At the r2SCAN meta-GGA level, BaCu2P2S6 (P-1) shows a 5p-projected electron count per Ba site in the occupied bands of 6.0, a normalized first moment of the occupied Ba 5p projected density of states about the VBM of -13.27 eV, a 3d-projected electron count per Cu site in the occupied bands of 9.8, a normalized first moment of the occupied Cu 3d projected density of states about the VBM of -1.50 eV, a 3p-projected electron count per P site in the occupied bands of 2.9 and a 3p-projected electron count per S site in the occupied bands of 4.8.